Within DFT (LDA), rhombohedral LaCoAl4Ge2 [R-3m, #166] (remark: doubtful: it includes the strain energy of another functional's geometry) is found to have a formation energy from the elements of -0.5 eV/atom.

Within PET-OMAD-S (machine-learned potential), trigonal CaMgPd2Ga2 [P-3m1, #164] is found to have a formation energy from the elements of -0.7 eV/atom.

Within r²SCAN+rVV10, cubic TaPtCu4 [F-43m, #216] is found to have a formation energy from the elements of -0.2 eV/atom.

cubic ZnLaYAl [F-43m, #216] was studied in RPA@r²SCAN, where its formation energy from the elements equals -0.4 eV/atom.

trigonal AuAl3P4 [P3m1, #156] was studied in hybrid DFT (HSE06), where its formation energy from the elements equals -0.4 eV/atom.

Within WC, rhombohedral Ti2C [R-3m, #166] (remark: doubtful: it includes the strain energy of another functional's geometry) is found to have a formation energy from the elements of -0.7 eV/atom.

Within vdW-DF3-opt2, orthorhombic GaAl2Bi3 [Pmn21, #31] (remark: doubtful: it includes the strain energy of another functional's geometry) is found to have a formation energy from the elements of 0.1 eV/atom.

Ag2InAlO2Se2 [P1] was studied in MACE-MPA-0 (machine-learned potential), where its formation energy from the elements equals -1.0 eV/atom.

hexagonal Gd2Cu2GeSn [P-6m2, #187] was studied in DFT (PBEsol), where its formation energy from the elements equals -0.6 eV/atom.

tetragonal Ru2NiAl3 [P4/mmm, #123] was studied in PET-OMat-S (machine-learned potential), where its formation energy from the elements equals -0.7 eV/atom.

Within WC, orthorhombic LaNiIn2Si [Imm2, #44] (remark: doubtful: it includes the strain energy of another functional's geometry) is found to have a formation energy from the elements of -0.4 eV/atom.

triclinic LiCuInAlTe3S [P1, #1] was studied in DFT (PBEsol), where its formation energy from the elements equals -0.5 eV/atom.

Within hybrid DFT (HSE06), cubic CuRh3Al4 [Im-3m, #229] is found to have a formation energy from the elements of -1.0 eV/atom.

Within hybrid DFT (HSE06), tetragonal TiTaWAl [P4mm, #99] (remark: doubtful: it includes the strain energy of another functional's geometry) is found to have a formation energy from the elements of -0.3 eV/atom.

monoclinic HfZrSn2Se4Te4 [C2/m, #12] was studied in HSE06+D3(BJ), where its formation energy from the elements equals -0.7 eV/atom.

rhombohedral As2S2Te [R3m, #160] was studied in r²SCAN+rVV10, where its formation energy from the elements equals -0.1 eV/atom.

Within rVV10, tetragonal AgCd2BO4 [I-42m, #121] (remark: doubtful: it includes the strain energy of another functional's geometry) is found to have a formation energy from the elements of -1.4 eV/atom.

Within MACE-MPA-0 (machine-learned potential), orthorhombic MoRu [Pmma, #51] is found to have a formation energy from the elements of 0.0 eV/atom.

tetragonal PbSi6C [P-42m, #111] was studied in MS2 (remark: doubtful: it includes the strain energy of another functional's geometry), where its formation energy from the elements equals 0.5 eV/atom.

rhombohedral Cd5S2Se2Te [R3m, #160] was studied in PET-MAD-S 1.6 (machine-learned potential), where its formation energy from the elements equals -0.7 eV/atom.

Within mBEEF, rhombohedral ordered Mg0.8Zn0.2Se [R3m, #160] is found to have a formation energy from the elements of -1.3 eV/atom.

tetragonal Y3AgZn2 [P4/mmm, #123] was studied in DFT (PBEsol), where its formation energy from the elements equals -0.4 eV/atom.

Within hybrid DFT (HSE06), BaLi2Te2 [I4/mmm] is found to have a formation energy from the elements of -1.5 eV/atom.

Within PET-OMat-S (machine-learned potential), V2ZnN [R-3m] is found to have a formation energy from the elements of -0.7 eV/atom.

rhombohedral LiBiS2 [R-3m, #166] was studied in r²SCAN+D4, where its formation energy from the elements equals -0.8 eV/atom.

Within r²SCAN+rVV10, orthorhombic MgMn2O3 [Immm, #71] (remark: not the ground state) is found to have a formation energy from the elements of -2.3 eV/atom.

Within DFT (PBEsol), trigonal CaLaPd2As2 [P-3m1, #164] is found to have a formation energy from the elements of -1.1 eV/atom.

tetragonal ordered K1.5Na0.5Te [P-4m2, #115] was studied in SevenNet-0 (machine-learned potential), where its formation energy from the elements equals -1.0 eV/atom.

trigonal SnW4S3Se7 [P3m1, #156] was studied in r²SCAN+rVV10, where its formation energy from the elements equals -0.4 eV/atom.

trigonal CdZn5S3Te3 [P3m1, #156] was studied in DFT (LDA) (remark: doubtful: it includes the strain energy of another functional's geometry), where its formation energy from the elements equals -0.5 eV/atom.

Y2CoGa3 [Cm] was studied in hybrid DFT (HSE06), where its formation energy from the elements equals -0.5 eV/atom.

Within MACE-MPA-0 (machine-learned potential), rhombohedral ordered Cd0.75Zn0.25Te [R3m, #160] is found to have a formation energy from the elements of -0.5 eV/atom.